Ta adatom at a close-packed Nb(110) step / transition-state theory on RPBE with PBEsol's prefactor (remark: the same calculation in r2SCAN+rVV10 missed its lab check on barriers; the slab's magnetism may be an artefact; the prefactor is assumed, and may be tenfold off) / step-edge exchange rate per path for adatom descent at 25 °C: 3.1e+07 s⁻¹ / step-edge exchange rate per path for adatom descent at 100 °C: 2.6e+08 s⁻¹ / step-edge exchange rate per path for adatom descent at 250 °C: 2.9e+09 s⁻¹ / step-edge exchange rate per path for adatom descent at 400 °C: 1.1e+10 s⁻¹